Formula & Symmetry & Case & Functional & Result \\
\hline
CaAu₅Si₂ & Immm, no. 71 & - & r²SCAN+SOC & density of states N(E) averaged over approximately EF ± 0.2 eV 0.300 states/eV per atom \\
Ti₅Al₂C₃ MAX phase & - & biaxial ε∥ = +1%, (112̄0) plane & r2SCAN & density of states N(E) averaged over approximately EF ± 0.2 eV 0.320 states/eV per atom; energy relative to the unstrained structure 2.954 meV/atom; half-trace of the in-plane stress tensor (compression negative) 3.530 GPa \\
Ir₃Co₄ & R3m, no. 160 & under uniaxial strain of +2% in the [11̄00] direction & r2SCAN & density of states N(E) averaged over approximately EF ± 0.2 eV 0.953 states/eV per atom; spin polarization around the Fermi energy -41.22 %; largest local spin magnetic moment μ_spin 2.034 μ_B \\
Pd₈Tl & I4/mmm, no. 139 & - & HSE06 & density of states N(E) averaged over approximately EF ± 0.2 eV 0.758 states/eV per atom \\
In₃AlN₂P₂ & Cm, no. 8 & cell parameters taken from In₃AlN₂As₂ & PBEsol & density of states N(E) averaged over approximately EF ± 0.2 eV 0.119 states/eV per atom \\
AgHgAl2O4 & P-6m2 & on the lattice of AgAuAl2O4 & N12 & density of states N(E) averaged over approximately EF ± 0.2 eV 0.346 states/eV per atom \\
PtAuPb2 & R-3m & - & HSE06 & density of states N(E) averaged over approximately EF ± 0.2 eV 0.370 states/eV per atom; average Fermi velocity 12.22 10⁵ m/s \\
YZnSn2 & P4/nmm & +2.4% uniaxial strain along [100] & vdW-DF2 & density of states N(E) averaged over approximately EF ± 0.2 eV 0.420 states/eV per atom \\
Ta₅Sb & P2/m, no. 10 & - & LDA & density of states N(E) averaged over approximately EF ± 0.2 eV 0.670 states/eV per atom \\
W₂AlC & P6₃/mmc, no. 194 & - & HSE06 & density of states N(E) averaged over approximately EF ± 0.2 eV 0.408 states/eV per atom \\
Ca₂Au₂Ga₃Al & Cm, no. 8 & under uniaxial strain of +1.2% in the [100] direction & MS-B86bl & density of states N(E) averaged over approximately EF ± 0.2 eV 0.288 states/eV per atom \\
HfTi₃C₂N₂ & R3̄m, no. 166 & - & OFR2 & density of states N(E) averaged over approximately EF ± 0.2 eV 0.327 states/eV per atom \\
rock-salt YSe & Fm-3m & +1.6% uniaxial strain along [001], other dimensions held & SOGGA & density of states N(E) averaged over approximately EF ± 0.2 eV 0.491 states/eV per atom; average Fermi velocity 8.415 10⁵ m/s; energy relative to the unstrained structure 3.648 meV/atom; uniaxial stress σ (positive in tension) 3.214 GPa \\
A15 Cr3Rh & Pm-3n & +1% biaxial strain in the (001) plane & HISS & density of states N(E) averaged over approximately EF ± 0.2 eV 0.738 states/eV per atom; energy relative to the unstrained structure 4.296 meV/atom; half-trace of the in-plane stress tensor (compression negative) 5.592 GPa \\
NbRuCoIr & F-43m & - & LAK & density of states N(E) averaged over approximately EF ± 0.2 eV 0.896 states/eV per atom; average Fermi velocity 3.552 10⁵ m/s; spin polarization around the Fermi energy -8.56 %; largest local spin magnetic moment μ_spin 1.975 μ_B \\
Fe₂Ni & Immm, no. 71 & - & AM05 & density of states N(E) averaged over approximately EF ± 0.2 eV 0.832 states/eV per atom; average Fermi velocity 3.068 10⁵ m/s; spin polarization around the Fermi energy -57.35 %; largest local spin magnetic moment μ_spin 2.528 μ_B \\